First-principles data

## Ge2Ga2Te5 (P-3m1)
rev-vdW-DF2 results
unit-cell edge length a: 4.123 Å
length of lattice vector c: 16.68 Å
density: 6.237 g cm⁻³
mean nearest-neighbour distance: 2.839 Å